Computed values

LDA predicts that LaYSc₆ (P6̄m2) has a density of states within about 0.4 eV of the Fermi level of 1.760 states/eV per atom.